Computed values

| Compound | Symmetry | Case | Theory | Average volume per atom [Å³ per atom] |
|---|---|---|---|---|
| orthorhombic MnMg3O4 | Pmmm | -1.6% (010) biaxial strain | rigid-ion Morse (force field) | 10 |